compound; case; functional; remark; calculated mean energy of the majority-spin Ta d level in the gap (above the valence band edge) [eV]; calculated bottom of the majority-spin Ta d level in the gap (above the valence band edge) [eV]; calculated top of the majority-spin Ta d level in the gap (above the valence band edge) [eV]; filling of the majority-spin Ta d level in the gap [%]; share on Ta of the majority-spin Ta d level in the gap [%]
beta-Ga₂O₃ (C2/m) containing 1.6×10²¹ tantalum atoms per cubic centimeter in place of 4.17% of its gallium atoms; periodic array of neutral dopants, site beside 6 O, at the undoped r2SCAN lattice, no spin-orbit coupling; TASK on r2SCAN geometries; "not checked against measurements; dopant states pin the Fermi level, so the carrier count is an estimate"; 4.00; 3.93; 4.05; 100; 78